At the PET-OMat-S (machine-learned potential) level, MnGaGe (P4/nmm) shows a minimum optical phonon frequency ω_min at the Γ point (imaginary modes negative) of 86.35 cm-1. At the WC level, SbInF6 (R-3) shows an elastic stiffness coefficient c12 of 13.48 GPa.